We ran LDA on ordered Ba0.5Sr0.5AgP0.5Sb0.5 (No. 44) (at the lattice parameters of BaSrAg2AsSb) and found that its density of states within about 0.4 eV of the Fermi level is 0.107 states/eV per atom. When PdSe2 (Pa-3) (at 4 GPa) is calculated with SG4, the density of states within about 0.4 eV of the Fermi level is 0.544 states/eV per atom.